Simulation summary

| crystal | space group | system | method | remark | result |
|---|---|---|---|---|---|
| a-GaZnO (Ga:Zn = 2:1) | - | Ga atom (neighbours O at 1.83, 1.88, 2.03 and 2.20 Å; nearest metal Ga at 2.74 Å; 1.86 Å from the defect) at an O vacancy (charge +1; the missing O was bonded to 3 Ga; nearest metals Ga at 1.6 Å, Ga at 1.9 Å, Ga at 2.1 Å, Zn at 3.2 Å and Ga at 3.2 Å) | r2SCAN | not checked against measurements; a learned potential made the glass; this method's Ga and In couplings were 30 to 70% too small in two measured radicals; the isotropic part lacks core polarization; this form is never the stable one in HSE06 | isotropic ⁶⁹Ga hyperfine coupling 1402 MHz; principal ⁶⁹Ga hyperfine value (smallest in size) 1357 MHz; principal ⁶⁹Ga hyperfine value (middle in size) 1361 MHz; principal ⁶⁹Ga hyperfine value (largest in size) 1488 MHz |
| HCOOH on the hydroxylated (-111) facet of monoclinic-phase HfO2 bearing both terminal (2.3 nm⁻²) and bridging (2.3 nm⁻²) OH | - | coverage 0.76 per nm², reacted: split into CHO2 (on Hf) and H (on O), 1 O-H bond opened | rev-vdW-DF2//r²SCAN+rVV10 | not checked against measurements; other products may be lower | reactive adsorption energy from the gas (negative if exothermic) -2.17 eV |
| gas-phase dissociation HfCl2(OMe)2⁻ → HfCl(OMe)2⁻ + Cl | - | - | ωB97M-V//ωB97X-D3(BJ) | not checked against measurements | dissociation energy at 0 K 4.87 eV |
| molybdenum (Mo) | Im-3m | freestanding 1.78-nm-thick (110)-oriented thin film, 8-layer slab | PBEsol on rescaled r²SCAN geometries | this method missed its lab check on elements' work functions | work function 4.68 eV |
| the gas-phase dissociative electron attachment e⁻ + BBr3(CO) → BBr2(CO)⁻ + Br | - | - | r²SCAN-D4//ωB97X-D3(BJ) | not checked against measurements | thermochemical threshold energy at 0 K 1.01 eV |
| the gas-phase dissociative electron attachment e⁻ + GeClBr2 → GeBr2 + Cl⁻ | - | - | CCSD(T)//ωB97X-D3(BJ) | not checked against measurements | thermochemical threshold energy at 0 K -1.54 eV |
| GaAl7N8 | Cm | Cr_i, ordered alloy, chemical potentials referenced to the elemental phases | rev-vdW-DF2 with HSE06 band edges | a lower state may be missing; an unsure finite-size correction; not checked against measurements | formation energy with Fermi level in mid gap 6.33 eV; most stable charge with Fermi level in mid gap 2 e |
| rock-salt zirconium nitride | - | - | r2SCAN | not checked against measurements | Fermi surface area summed over both spins 45.7 Å⁻²; mean Fermi velocity 10.8 ×10⁵ m/s; density of states at the Fermi level 0.324 states/(eV atom) |
| germanium (Ge) | Fd-3m | O_i at the 30° Shockley partial, Burgers vector 1/6⟨112⟩, line along ⟨110⟩, glide plane (111), core structure: glide set, with its core atoms paired along the line, one defect per 16.1 Å of line | HSE06 on r²SCAN geometries | the same calculation in r2SCAN missed its lab check in Si; an electronic state is unsure | binding energy to the dislocation (positive if they attract, Fermi level 0.11 eV above the valence band) 0.83 eV; binding energy to the dislocation (positive if they attract, Fermi level 0.61 eV above the valence band) 0.83 eV |
| InGaZnO4 in the amorphous state | - | O atom (bonded to 1 Ga and 2 Zn; 3.97 Å from the defect) at an O vacancy (charge +2; the missing O was bonded to 1 Ga and 3 Zn; nearest metals Zn at 2.1 Å, Zn at 2.1 Å, Ga at 2.1 Å, Zn at 2.3 Å and Ga at 3.1 Å) | r2SCAN | such values missed their lab check; a learned potential made the glass | quadrupole coupling C_Q of ¹⁷O 3.87 MHz; field-gradient asymmetry η 0.69 |
| B2 RuGa | Pm-3m | r2SCAN structure | r²SCAN + Boltzmann transport with a constant mean free path | this method missed its lab check | apparent carrier density from the size of the mean Hall coefficient at 295 K 4.32 ×10²² cm⁻³; Hall mobility at 295 K per nm of mean free path 2.48 cm²/(V s) |
| Zn2SnO4 | P4122 | P on Zn's site, on the 4c site with 4 O neighbours at a mean 1.99 Å | r2SCAN | - | distance from the P atom to its nearest neighbour, O (charge +3) 1.55 Å; displacement of the P atom from the lattice site (charge +3) 0.03 Å |